We ran r²SCAN molecular dynamics on the recoil ejection of Ge from the surface of (2×1)-reconstructed germanium (100) surface with one hydrogen atom bonded to each dimer atom (Ge given 10.96 eV along the outward surface normal, 4 Ge-Ge bonds to the rest of the surface, Δz = 2.72 Å below the highest atom, 1.28 nm² cell, 0 K, single run) and found that its ΔPE at 268.82 fs is 9.65 eV. We ran LC-ωPBE-D3(BJ)/SMD//B3LYP-D4 on the aqueous cleavage of the Si-N bond of Si(CH3)3-NHSiH3 (a cluster model of SiCN) by OH⁻ with N(CH3)4⁺ (3 further explicit waters, etchant at 1 mol/L, its parts already together, associative path) (remark: this method missed its lab check; the change with temperature is unreliable; ωB97M-V's Si-N barriers are far below those from measured etch rates) and found that its base-10 logarithm of the per-bond Eyring rate in s⁻¹ at 80 °C and a pre-associated etchant concentration of 1 mol L⁻¹ is -3.1. We ran r2SCAN meta-GGA on an O atom (neighbours Zn at 1.91 Å (which has 4 O), In at 2.12 Å (5 O), In at 2.13 Å (6 O), In at 2.52 Å (4 O); 3.52 Å from the defect) at an O vacancy holding one H (charge -1; as H on metal; the missing O was bonded to 3 In; nearest metals In at 2.1 Å, In at 2.2 Å, In at 2.3 Å, Zn at 3.1 Å and Zn at 3.2 Å) in a-In-Zn-O (cation ratio In:Zn = 1:1) (remark: such values missed their lab check; a learned potential made the glass; it may ionize in a larger cell; metals trap two of the electrons, and in HSE06 such forms are almost never as stable as charge +1) and found that its electric quadrupole coupling constant C_Q of the O-17 nucleus is -2.68 MHz and its quadrupolar asymmetry is 0.65. We ran HSE06 on r²SCAN geometries on a Zn atom (neighbours O at 1.94, 1.96 and 2.10 Å; H at 1.57 Å; nearest metal Zn at 2.82 Å; 1.57 Å from the defect) at an O vacancy with one H 4.1 Å away (charge -1; as H on metal; the missing O was bonded to 1 In and 3 Zn; the metals nearest to the vacant site are In at 1.4 Å, Zn at 1.8 Å, Zn at 2.1 Å, Zn at 2.7 Å and Zn at 3.3 Å) in a-In-Zn-O (cation ratio In:Zn = 1:3) (remark: such values missed their lab check; a learned potential made the glass; it may ionize in a larger cell; metals trap two of the electrons, and in HSE06 such forms are almost never as stable as charge +1; the sign means little, as η is near 1) and found that its ⁶⁷Zn quadrupole coupling C_Q (eQV_zz/h) is -27.4 MHz and its quadrupolar asymmetry is 0.95. We ran HSE06 hybrid DFT on boron incorporated on the zirconium sublattice (BZr) in ZrSiO4 (space group No. 141) (remark: not checked against measurements) and found that its upper limit of the stable charge-state range is 3 e and its lowest stable charge state q is -1 e. When the aluminum–tantalum complex (AlHf–TaHf) in monoclinic HfO2 (space group No. 14) (charge -1, spin 1/2, about C1 symmetry, nucleus: Ta with 7 O at 2.02 to 2.23 Å, part of the defect and with the most spin) is calculated with DD-PBE0 on HSE06 geometries (remark: transition-metal guests' couplings missed their lab check; much of the isotropic part may be the PAW potential's error; the PAW potential made test molecules' isotropic parts too large; the orbital term is left out, and may be large; the isotropic part lacks core polarization), the A_iso(¹⁸¹Ta) is -515 MHz. When Nd-doped wurtzite AlN with Nd on 4.17% of cation sites (stress-free, single Al46Nd2N48 special quasirandom structure, collective polarization reversal through the hexagonal-BN-like intermediate) is calculated with r2SCAN meta-GGA (remark: the same calculation in r2SCAN+rVV10 missed its lab check; real films switch at far lower fields), the Ec,int from the path's maximum slope, forward direction is 32.7 MV/cm and the intrinsic coercive field from max. dE/dP along the path, backward switching is 32.7 MV/cm. We ran DLPNO-CCSD(T)/CBS//B3LYP-D4 plus ωB97M-V/SMD solvation on H3PO4-mediated Si–O bond cleavage of Si(OH)3-OH in water (no explicit water beyond the model, etchant concentration 1 mol·L⁻¹, associative mechanism) (remark: this method missed its lab check; the change with temperature is unreliable) and found that its common logarithm of the transition-state theory (TST) rate per bond per second in 1 molar etchant at 80 °C is 1.8 and its common logarithm of the transition-state theory (TST) rate per bond per second in 1 molar etchant at 160 °C is 2.2.